Computed values

| Formula | Symmetry | Functional | Result | expt. |
|---|---|---|---|---|
| Pt5SbSe3 | Pc | r2SCAN meta-GGA | density 12.66 g/cm³; energy above competing phases 38 meV/atom; cohesive energy 4.63 eV/atom; states at Fermi level 0.41 per eV per atom | - |
| Mg2Ag3In | P-3m1 | r2SCAN meta-GGA | density 7.30 g/cm³; energy above competing phases 0 meV/atom; cohesive energy 2.58 eV/atom; states at Fermi level 0.23 per eV per atom | - |
| PtGaSi | Cmce | r2SCAN meta-GGA | density 10.14 g/cm³; energy above competing phases 52 meV/atom; cohesive energy 4.91 eV/atom; states at Fermi level 0.24 per eV per atom | - |
| Nb2GaSi3 | Amm2 | r2SCAN meta-GGA | density 6.20 g/cm³; cohesive energy 5.38 eV/atom; states at Fermi level 0.307 per eV per atom | - |
| Bi5Te4 | P-3m1 | optB86b-vdW | density 8.33 g/cm³; energy above competing phases 46 meV/atom; states at Fermi level 0.45 per eV per atom | - |
| Cs7Ag3 | P-3m1 | GGA-PBEsol | density 2.63 g/cm³; energy above competing phases 53 meV/atom; states at Fermi level 0.84 per eV per atom | - |
| GaGe2 | I4_1/amd | r2SCAN meta-GGA | density 5.15 g/cm³; energy above competing phases 84 meV/atom; cohesive energy 3.45 eV/atom; states at Fermi level 0.30 per eV per atom | - |
| Ti3Fe2Ru | P-3m1 | r2SCAN meta-GGA | density 7.42 g/cm³; energy above competing phases 18 meV/atom; cohesive energy 5.35 eV/atom; states at Fermi level 0.20 per eV per atom | - |
| AgAlSi2As2P2 | P-4 | r2SCAN meta-GGA | density 4.01 g/cm³; energy above competing phases 34 meV/atom; cohesive energy 3.78 eV/atom | - |
| Mg3TeO6 | Ia-3 | r2SCAN meta-GGA | density 4.53 g/cm³; energy above competing phases 28 meV/atom; cohesive energy 4.75 eV/atom | Mg3TeO6 (rhombohedral Mg3TeO6 type, R-3): density 4.47 g/cm³ (X-ray density) |
| monoclinic CaGe2O5 | - | r2SCAN+rVV10 | density 4.88 g/cm³; energy above competing phases 8 meV/atom; cohesive energy 5.42 eV/atom | CaGe2O5 (phase not stated): density 4.86 g/cm³ |
| Ca8MgNiPtCd | Imm2 | r2SCAN meta-GGA | density 3.26 g/cm³; energy above competing phases 27 meV/atom; cohesive energy 2.77 eV/atom; states at Fermi level 0.73 per eV per atom | - |
| YCuSn | P6_3mc | r2SCAN meta-GGA | density 6.98 g/cm³; energy above competing phases 8 meV/atom; cohesive energy 4.43 eV/atom; states at Fermi level 0.12 per eV per atom | - |
| SrAgInP2 | P3m1 | r2SCAN meta-GGA | density 5.20 g/cm³; energy above competing phases 44 meV/atom; cohesive energy 3.41 eV/atom; states at Fermi level 0.06 per eV per atom | - |
| Ge4SbTe4 | P3m1 | r2SCAN+rVV10 | density 6.17 g/cm³; energy above competing phases 38 meV/atom; cohesive energy 3.27 eV/atom | - |
| Cd5OS4 | I-4m2 | r2SCAN+rVV10 | density 5.14 g/cm³; energy above competing phases 53 meV/atom; cohesive energy 3.02 eV/atom | - |
| MgInN2 | I-42d | r2SCAN+rVV10 | density 4.82 g/cm³; energy above competing phases 404 meV/atom; cohesive energy 3.59 eV/atom; states at Fermi level 0.46 per eV per atom | - |
| Cs3K3Pd2PtC6 | Cm | r2SCAN meta-GGA | density 4.14 g/cm³; energy above competing phases 12 meV/atom; cohesive energy 4.37 eV/atom | - |
| MnZn3 | Pnma | r2SCAN meta-GGA | density 7.38 g/cm³; energy above competing phases 52 meV/atom; cohesive energy 1.96 eV/atom; states at Fermi level 0.32 per eV per atom | - |
| Bi(IO3)(SO4) | P21/c | r2SCAN meta-GGA | density 5.56 g/cm³; energy above competing phases 32 meV/atom; cohesive energy 3.67 eV/atom | - |
| Sn2OIF | Ama2 | r2SCAN meta-GGA | density 5.72 g/cm³; energy above competing phases 54 meV/atom; cohesive energy 3.69 eV/atom | - |
| KAuH3 | Cmmm | r2SCAN+rVV10 | density 5.62 g/cm³; energy above competing phases 48 meV/atom; cohesive energy 2.53 eV/atom | - |
| Cu2MgSe6 | Pnnm | r2SCAN+rVV10 | density 5.63 g/cm³; cohesive energy 3.31 eV/atom; states at Fermi level 0.375 per eV per atom | - |
| hexagonal Mn5Si3 | P63/mcm | r2SCAN meta-GGA | density 5.89 g/cm³; energy above competing phases -60 meV/atom; cohesive energy 4.15 eV/atom; states at Fermi level 0.35 per eV per atom | density 6.02 g/cm³ (X-ray) |
| TaCuSi | I4/mmm | r2SCAN meta-GGA | density 10.94 g/cm³; energy above competing phases 16 meV/atom; cohesive energy 5.93 eV/atom; states at Fermi level 0.22 per eV per atom | - |
| MgAg7 | Fm-3m | revTPSS | density 9.61 g/cm³; states at Fermi level 0.30 per eV per atom | - |
| LiNiAsO4 | P2/c | r2SCAN+U | density 5.10 g/cm³; energy above competing phases 152 meV/atom | - |
| defect pyrochlore CsW2O6 | - | r2SCAN meta-GGA | density 7.18 g/cm³; energy above competing phases 27 meV/atom; cohesive energy 6.07 eV/atom; states at Fermi level 0.49 per eV per atom | - |
| Be8GeSi2As2Se7 | P-4m2 | r2SCAN meta-GGA | density 4.17 g/cm³; energy above competing phases 18 meV/atom; cohesive energy 4.05 eV/atom | - |
| PrCr2Si2C | P4/mmm | GGA-PBEsol | density 6.21 g/cm³; states at Fermi level 0.73 per eV per atom | - |
| SiP | R-3c | r2SCAN+rVV10 | density 2.30 g/cm³; energy above competing phases 14 meV/atom; cohesive energy 4.34 eV/atom | SiP (Cmc21): density 2.4 g/cm³ (powder) |
| Au | Fm-3m | r2SCAN meta-GGA | density 18.65 g/cm³; energy above competing phases 2 meV/atom; cohesive energy 3.42 eV/atom; states at Fermi level 0.27 per eV per atom | density 19.3 g/cm³ (pure), cohesive energy 90 kcal/mol (298 K, heat of sublimation at 25 C) |